Calculated properties

[harmonic transition-state theory on r2SCAN+rVV10//rev-vdW-DF2] reaction Co(acac)2* → Co(acac)* + acac* on Co/Si-terminated CoSi(100) precovered with 1.9 acac per nm², 1.56 nm² cell, acac: acetylacetonate (remark: the same calculation in rev-vdW-DF2 missed its lab check on clean surfaces' barriers; the energy of spin polarization is rev-vdW-DF2's; a lower path may have been missed; only an estimate, as no saddle converged; the slab's lower magnetic state isn't used; may be too fast, as any rise to the separated fragments isn't counted; may be off by tenths of an eV, from the treatment of spin; may be bound too weakly, as this method favours another spin): log10 of the forward rate constant in s⁻¹ (200 °C) = -16.4, log10 of the forward rate constant in s⁻¹ (300 °C) = -11.5, log10 of the forward rate constant in s⁻¹ (400 °C) = -8.0